{"formula": "orthorhombic ScSi(010) deposited on fluorite CaF2(110)", "xc": "r2SCAN+rVV10", "smallest cross-interface atomic separation [angstrom]": 2.21, "interface dipole [eV]": 1.80}
{"formula": "fcc Ag(110) deposited on C-type Pr2O3(110)", "xc": "r2SCAN+rVV10", "smallest cross-interface atomic separation [angstrom]": 2.23, "interface dipole [eV]": 2.03}
{"formula": "P4/nmm BiOCl(001) on Cmc21 SrBi2Ta2O9(100)", "xc": "r2SCAN+rVV10", "smallest cross-interface atomic separation [angstrom]": 2.90, "interface dipole [eV]": -0.628}
{"formula": "orthorhombic Cu2SnTe3(101) deposited on emplectite BiCuS2(001)", "xc": "r2SCAN+rVV10", "smallest cross-interface atomic separation [angstrom]": 2.30, "interface dipole [eV]": -0.467}
{"formula": "hexagonal Ti2AlC(0001) deposited on rhombohedral CsICl2(01-12)", "xc": "r2SCAN+rVV10", "smallest cross-interface atomic separation [angstrom]": 2.44, "interface dipole [eV]": -0.810}
{"formula": "P-6m2 MoP(10-11) on P212121 Ag2SiO3(011)", "xc": "r2SCAN+rVV10", "smallest cross-interface atomic separation [angstrom]": 2.11, "interface dipole [eV]": -0.0768}
{"formula": "tetragonal HfSiS(001) deposited on cubic BP(110)", "xc": "r2SCAN+rVV10", "smallest cross-interface atomic separation [angstrom]": 3.27, "interface dipole [eV]": -0.367}
{"formula": "Pnma LaYO3(100) on Fdd2 Sr3P4(100)", "xc": "r2SCAN+rVV10", "smallest cross-interface atomic separation [angstrom]": 2.44, "interface dipole [eV]": -1.44}
{"formula": "fcc Pd(111) deposited on hexagonal Al5C3N(0001)", "xc": "r2SCAN+rVV10", "smallest cross-interface atomic separation [angstrom]": 2.25, "interface dipole [eV]": 1.64}
{"formula": "P63/mmc Mg(10-11) on F-43m InP(110), fit 3", "xc": "r2SCAN+rVV10", "smallest cross-interface atomic separation [angstrom]": 2.57, "interface dipole [eV]": -0.670}
{"formula": "cubic BaO(100) deposited on cubic Si(100)", "xc": "r2SCAN+rVV10", "smallest cross-interface atomic separation [angstrom]": 1.76, "interface dipole [eV]": -4.10}
{"formula": "P41212 Ti5Si4(001) on F-43m ErAuSn(100)", "xc": "r2SCAN+rVV10", "smallest cross-interface atomic separation [angstrom]": 2.50, "interface dipole [eV]": -0.459}
{"formula": "tetragonal NiSi3P4(102) deposited on rhombohedral BiAlO3(11-20)", "xc": "r2SCAN+rVV10", "smallest cross-interface atomic separation [angstrom]": 1.63, "interface dipole [eV]": 0.980}
{"formula": "cubic ScAs(100) deposited on tetragonal Cu2S(101)", "xc": "r2SCAN+rVV10", "smallest cross-interface atomic separation [angstrom]": 2.33, "interface dipole [eV]": -0.513}
{"formula": "cubic Ca(110) deposited on orthorhombic Ca3SiO(100)", "xc": "r2SCAN+rVV10", "smallest cross-interface atomic separation [angstrom]": 2.33, "interface dipole [eV]": 1.33}
{"formula": "pyrochlore Bi2Ir2O7(111) deposited on trigonal HfS2(0001)", "xc": "r2SCAN+rVV10", "smallest cross-interface atomic separation [angstrom]": 2.45, "interface dipole [eV]": -1.31}